Calculated properties

[PBEsol ΔSCF on r2SCAN+rVV10 geometries] α-cristobalite SiO2(101) with 4.9 single silanols per nm², Ta atom (in C2H5Cl3Ta; bonded to C and 3 Cl, and to 2 O of the surface) of the adsorbed product of the step O-TaCl4* + BEt3 → O-TaEtCl3* + BEt2Cl (earlier: TaCl5 binds at O-H and loses Cl as HCl), coverage 0.61 per nm² (remark: its lab check passed, but had no case like this; its calibration, in a metal, may not carry over; the product may have lower forms; less sure for a transition metal in a compound): Ta 4f7/2 BE (vs. E_vac of the adsorbate-free surface, one-point calibration to experiment) = 32.09 eV
[PBEsol on r2SCAN+rVV10 geometries] rutile TiO2, I-4 phase, (001) film epitaxially constrained to the SnO2 lattice, ideal rutile frame with a ≤ b (remark: not checked against measurements): average Born effective charge of Ti along the a axis = 5.41 e, average Z*_bb(Ti) = 5.41 e, mean titanium Born dynamical charge along c = 7.45 e, average Born effective charge of O along the a axis = -2.70 e, average Z*_bb(O) = -2.70 e, mean oxygen Born dynamical charge along c = -3.72 e
[LAK on r2SCAN geometries] amorphous In-Ga-Zn-O (In:Ga:Zn = 1:1:4), O atom (bonded to 4 Zn; 4.00 Å from the defect) at interstitial H (charge -1; as a hydroxyl; nearest metals Zn at 2.5 Å, In at 2.5 Å, Zn at 2.6 Å, Zn at 2.6 Å and In at 2.7 Å) (remark: such values missed their lab check; a learned potential made the glass; it may ionize in a larger cell; metals trap two of the electrons, and in HSE06 such forms are almost never as stable as charge +1; includes a lasting rearrangement of the glass; the sign means little, as η is near 1): ¹⁷O quadrupole coupling constant (C_Q) = -2.24 MHz
[harmonic transition-state theory on rev-vdW-DF2] reaction Rh(EtCp)(cod)* → Rh(cod)* + (EtCp)* on Rh(211), cod: 1,5-cyclooctadiene (remark: this method missed its lab check on barriers; the barrier may be far too high, as the path may not begin at the reactant's lowest pose): decadic logarithm of the forward rate coefficient in s⁻¹ at 200 °C = 8.8, decadic logarithm of the forward rate coefficient in s⁻¹ at 300 °C = 9.6, decadic logarithm of the forward rate coefficient in s⁻¹ at 400 °C = 10.1, lg(k_rev/s⁻¹) at 300 °C, site-normalised, unit coverages = -5.8, reactive sticking coefficient at 300 °C (log10) = 0.0
[B2GP-PLYP-D3(BJ)//ωB97X-D3(BJ)] the gas-phase ion-pair formation e⁻ + AlH2Me → AlHMe⁺ + H⁻ + e⁻ (remark: not checked against measurements): E_th (thermochemical, 0 K) = 9.57 eV
[ωB97M-V//r2SCAN+rVV10 with a CCSD(T) cluster correction] H-terminated Si(001)-(2×1) under −3.0% in-plane strain, reaction H* + H* → H2(g) (recombinative desorption) at the two atoms of one dimer (Si-H and Si-H), surface cell area 2.22 nm² (remark: r2SCAN+rVV10 missed its lab check on barriers): forward activation energy = 2.94 eV, barrier for the back reaction of the adsorbed products = 0.74 eV
[r2SCAN+rVV10] free-standing (001) slab of polar orthorhombic (Pca21) Hf0.5Zr0.5O2 with 12 cation layers, polar axis: c, ordering: alternate Hf/Zr planes, supercell: 1×2, O²⁻ transferred from negative to positive face: 1 per 53 Å² (remark: not checked against measurements; the k-mesh can miss a band edge): depth of the bulk conduction band minimum below the vacuum level of the positive polar face = 2.99 eV, electron affinity E_vac − E_C (bulk E_C, surface with negative bound polarization charge) = 3.17 eV
[optB88-vdW//r2SCAN+rVV10] Ru(0001) (clean surface), reaction Hacac → acac* + H* (by O-H scission; Hacac = acetylacetone (enol)), 1.01 nm² surface unit cell (remark: r2SCAN+rVV10 missed its lab check on barriers): transition-state energy relative to the adsorbed state = 0.84 eV, TS energy relative to separated reactants = -0.68 eV